First-principles data

Formula, Space group, Method, Result, measured
Cl6HgPd, No. 163, r2SCAN+rVV10, energy of formation -0.64 eV per atom, -
Br2MoO, No. 12, optB86b-vdW, volume 21.5 Å³ per atom, -
ClOPtS2Tm, No. 164, vdW-DF-cx, density 7.17 g/cm³; energy above competing phases 18 meV/atom, -
NaHS, R3m, r2SCAN+rVV10, energy of formation -0.82 eV per atom, "NaHS (II, R-3m): formation enthalpy = -56.5 kcal/mol"